DFT results

At the r²SCAN level, a Ga atom (bonded to 4 O; 2.56 Å from the defect) at interstitial H (charge -1; as a hydroxyl; nearest metals Ga at 2.3 Å, Ga at 2.6 Å, In at 2.6 Å, Ga at 2.7 Å and In at 2.7 Å) in amorphous In-Ga-O with In:Ga = 1:1 (remark: such values missed their lab check; a learned potential made the glass; metals trap two of the electrons, and in HSE06 such forms are almost never as stable as charge +1; includes a lasting rearrangement of the glass) shows a NQCC C_Q for Ga-71 of -15.1 MHz and an electric field gradient asymmetry parameter of 0.55.
At the HSE06 level, an added C atom (bonded to 1 O at 1.11 Å and 1 Si at 2.00 Å with an angle of 175°; 5.2 Å into the amorphous SiO2 from the interface) at interstitial C (charge +2; 5.2 Å into the amorphous SiO2 from the interface) in a stack of heterostructure of SiO2 on 4H-SiC with (1-100) substrate orientation (remark: one small model of the interface; atoms move off their sites) shows a ground-state C partial charge from intrinsic atomic orbitals of 0.37 e.
At the r2SCAN+rVV10//rev-vdW-DF2 level, the reaction Ru(acac)3* → Ru(CH3C(O)CC(CH3)O)(acac)2* + H* on Al-terminated RuAl(100) precovered with 11.2 H per nm² (1.61 nm² cell, acac: acetylacetonate) (remark: the same calculation in rev-vdW-DF2 missed its lab check on clean surfaces' barriers; the barrier may be far too high, as the path may not begin at the reactant's lowest pose; it binds differently on the clean surface) shows a coverage-induced shift of the transition-state energy from its clean-surface value, both relative to the gas phase of -1.54 eV.
At the r2SCAN ΔSCF on HSE06 geometries level, an N atom (bonded to 1 Si at 1.68 Å and 3 Ga at 1.98 to 2.04 Å; bonded to the added Si; 1.5 Å into the GaN from the interface at the Ga face (0001) of GaN) at a Ga dangling bond (backed by three N) with Si in place of the Ga (charge +2; 1.3 Å into the GaN from the interface at the Ga face (0001) of GaN) in a stack of GaN with SiO2 films on its polar faces (remark: atoms' shifts narrowly missed their lab check; one small model of the interface) shows a shift in the nitrogen 1s core-electron binding energy from its mean inside the pristine GaN of 1.47 eV.
According to r2SCAN+rVV10, 4H-SiC(000-1), with one H on each top C atom, after adsorbing 3.1 HF per nm² (0.98 nm² cell) (remark: a rebuilt layer, which a real surface needn't reach; from a provisional projection; on the hexagonally stacked one of this polytype's two terraces) has a mean F-Si ICOHP for added fluorine bonded to 1 Si of -8.91 eV and an average covalent bond order ICOBI between F and Si for newly added F bonded to 1 Si of 0.68.
According to r2SCAN+rVV10, the reaction C=C + HBr → C(Br)-CH of one molecule with one C=C bond in C96H54 model of a-C:H at 36 at% H (at one 1.34 Å bond picked as typical, with the attacked C bonded to 1 H and 2 C, and the double bond's other C to 3 C at angles of 113° and 127° to the bond, at the transition state) (remark: the glass is a bond-switching model; the highest of 2 saddles) has an attacked-C Bader charge of -0.07 e, a Bader charge on the other C of the double bond of -0.02 e, a Bader charge on the Br atom of the molecule of -0.59 e and a Bader charge of the transferred hydrogen of 0.20 e.
According to DD-PBE0 on HSE06 geometries, a substitutional aluminum impurity at the zirconium site complexed with a substitutional tungsten impurity at the hafnium site in HfZrO4 [Pc, No. 7] (polar orthorhombic phase, Hf and Zr in alternate (001) planes, charge +2, spin 1/2, about C1 symmetry, nucleus: Al with 6 O at 1.92 to 1.99 Å, part of the defect, 1.93 Å from the atom with the most spin) has a ²⁷Al C_Q of 3.30 MHz and an atomic spin population (Voronoi partitioning) of -0.009 electrons.
According to r²SCAN, cubic RuSi [Pm-3m, No. 221] (under (123)[11-1] shear, all other stress components relaxed) has a deformation energy (1.4% strain in shear) of 1.0 meV per atom, a deformation energy (3.5% strain in shear) of 6.1 meV per atom, a deformation energy (7% strain in shear) of 25.0 meV per atom and a deformation energy (10.5% strain in shear) of 55.9 meV per atom.
At the HSE06 ΔSCF on r2SCAN+rVV10 geometries level, a Cl atom (in AlCl2; bonded to Al) of the adsorbed product of the step O-H* + AlCl3 → O-AlCl2* + HCl on hydroxylated (111) surface of bixbyite-type In2O3 with a bridging OH coverage of 3.4 nm⁻² (surface coverage 0.56 nm⁻²) (remark: its lab check passed, but had no case like this; the product may have lower forms) shows a Cl 2p3/2 BE (vs. E_vac of the adsorbate-free surface, one-point calibration to experiment) of 203.21 eV.
According to r²SCAN, a Zn atom (bonded to 4 O at 1.92 to 2.02 Å) in amorphous In-Zn-O with In:Zn = 5:1 (non-defective cell, melt-quench realization 7) (remark: such values missed their lab check; a learned potential made the glass) has a ⁶⁷Zn quadrupolar coupling constant C_Q of -14.9 MHz and an electric field gradient asymmetry parameter of 0.79.
At the rev-vdW-DF2 level, a 4-layer stack of MoSi2N4 in AbBcBbA BcCaCcB CaAbAaC AbBcBbA stacking (stacking written from the bottom layer up, anion sites capitalized) (remark: not checked against measurements; this method probably binds layers somewhat too strongly) shows an interlayer E_bind (per interface) of 22.92 meV Å⁻².
According to harmonic transition-state theory on r2SCAN+rVV10//rev-vdW-DF2, the reaction Si(CH3)(OC(CH3)(CHC(CH3)(O)))* → acac* + SiCH3* on Pt(111) (acac: acetylacetonate) (remark: the same calculation in rev-vdW-DF2 missed its lab check on barriers) has a log₁₀ of the forward rate constant k_f (s⁻¹) at 200 °C of 2.4, a log₁₀ of the forward rate constant k_f (s⁻¹) at 300 °C of 4.4, a log₁₀ of the forward rate constant k_f (s⁻¹) at 400 °C of 5.8 and a log10 of the reverse rate coefficient in s⁻¹ per surface site at 300 °C, for unit coverages of the reacting species of 9.2.